Simulation summary

Calculations on Ti$_2$SiC [No. 123] (uniaxial strain ∥ [100]: -0.5%) with r2SCAN meta-GGA yield a lattice constant c of 4.768 Å, a density of 4.254 g/cm³, a mean distance to the nearest neighbour of 2.358 Å, a shortest distance from C to its first shell of neighbours of 2.358 Å, a longest distance from C to its first shell of neighbours of 2.384 Å and a mean transverse strain of 0.128 %.

Calculations on Mg$_4$Sc$_4$ZnNi [No. 65] with BEEF-vdW yield a computed band gap of 0.00 eV.